Crystal	Space group	System	Functional	Remark	Result	lab value
thiogallate-type cadmium aluminum sulfide	-	-	HSE06@PBE	-	calculated band gap 4.0 eV	band gap = 4.2 eV (tetragonal, approximate)
Ga3AlSb4	P3m1	-	DFT (LDA)	-	V/N 28 Å³ per atom	-
wurtzite indium mononitride	P63mc	-0.75% biaxial strain parallel to (10-10)	PET-MAD-S 1.6+D3(BJ) (machine-learned potential)	-	lowest zone-center optical phonon frequency (negative if imaginary) 87.14 cm-1	-
Ba2NbTiO6	P4/mmm	+1% biaxial strain parallel to (110)	DFT (LDA)	-	V/N 13 Å³ per atom	-
2H-carborundum	P63mc	-	r2SCAN+D4	doubtful: it includes the strain energy of another functional's geometry	heat of formation -0.4 eV atom⁻¹	SiC (phase not stated): formation enthalpy = -65.3 kJ/mol (298 K)
NiCu7	Fm-3m	-	WC	-	density of electronic states g(E) within roughly 0.2 eV on either side of the Fermi level 0.316 states/eV per atom	-
Ga4PSb3	Cm	-	PET-OMAD-S (machine-learned potential)	-	heat of formation -0.1 eV atom⁻¹	-
GeS	-	sheet, on the lattice of GeSe	WC	-	electron band mass 0.28 m₀	-
BaSrFeBiO6	F-43m	-	DFT (LDA)	not the ground state	calculated band gap 0.0 eV	-
Ga2SeS	P63mc	-2% [1-100] uniaxial strain	PBEsol+D3	-	V/N 22 Å³ per atom	-
Ba2PbP2	P-4m2	-	DFT-PBE	-	ρ 5.312 g/cc; mean distance to the closest neighbouring atom 3.152 angstrom; lattice parameter a 4.634 angstrom; c lattice constant 7.915 angstrom; Ba-site bond length averaged over the 5 nearest neighbours 3.326 angstrom	-
WMoO6	-	two-dimensional (2D) nanosheet	DFT-PBEsol	-	lattice parameter a 3.697 angstrom; b-axis length 3.820 angstrom; z_max − z_min of the atomic positions 6.285 angstrom	-
MgTe	P6422	-	PBE+D3	-	calculated band gap 1.4 eV	MgTe (phase not stated): band gap = 3.49 eV
Li2BiNbO6	R-3	+1% biaxial strain parallel to (0001)	LDA (VWN)	-	directional harmonic mean hole mass ⟨1/mh*⟩⁻¹ 2.088 m₀	-
Ga2InAl2N5	R3m	+2% biaxial strain parallel to (0001)	DFT (LDA)	-	V/N 10 Å³ per atom	-
rhombohedral barium metatitanate	R3m	-1.6% biaxial strain parallel to (0001)	DFT-PBE	-	strain energy per atom 6.640 meV atom⁻¹; avg. in-plane stress (+ = tension) -4.931 GPa	-